DFT results

Q: What does r²SCAN+rVV10 give for the reaction Hf(NMe2)4 → C8H23HfN4* + H* (by C-H scission, on the surface's metal atoms; Hf(NMe2)4 = tetrakis(dimethylamido)hafnium) at a full inhibitor layer of aniline (bound by aniline → C6H6N* + ½ H2; 4.0 per nm²) on Ru(0001) with a (2×2) overlayer of 0.25 ML O in hcp hollow sites (surface cell area 1.76 nm²)?
A: The Bader charge of the reacting Ru atom at the transition state is 0.26 e, the Bader charge of the reacting C atom at the transition state is 0.57 e and the Bader charge of the reacting H atom at the transition state is -0.16 e.

Q: What does r²SCAN+rVV10 give for the reaction MoO2Br2 → MoO2Br* + Br* on OH-terminated disordered RuO2 layer on Ru(0001) at 3.8 OH/nm², modelling native ruthenium oxide (surface cell area 1.57 nm²) (remark: one patch of a glass that a learned potential made; the saddle may be that of another motion)?
A: The Bader charge of the reacting Ru atom at the transition state is 1.19 e, the Bader charge of the reacting O atom at the transition state is -0.85 e, the Bader charge of the reacting Mo atom at the transition state is 2.47 e and the Bader charge of the reacting Br atom at the transition state is -0.38 e.

Task: estimate the r²SCAN+rVV10 result for the reaction Ru(chd)(CO)3 → Ru(chd)(CO)2* + CO* (Ru(chd)(CO)3 = tricarbonyl(1,3-cyclohexadiene)ruthenium) at a full inhibitor layer of 3-hexyne (bound by hexyne → C6H9* + ½ H2; 2.7 per nm²) on bare Cu(111) surface (surface cell area 1.48 nm²).
Answer: Bader charge of the reacting Ru atom at the transition state 0.78 e and Bader charge of the reacting C atom at the transition state 1.05 e

Task: estimate the r²SCAN+rVV10 result for the reaction Ru(CO)3(tmm·H)* + H2 → RuH(CO)3* + tmm·H2 on TiN(111), with a full layer of O in the places of the next N, and H on one O in three, carrying the product of O-H* + Ru(tmm)(CO)3 → O-Ru(CO)3(tmm·H)* (0.93 nm² cell) (remark: the precursor's own reaction is doubtful; the reference surface relaxed to a lower form).
Answer: Bader charge of the reacting Ru atom at the transition state 0.77 e and Bader charge of the reacting C atom at the transition state -0.09 e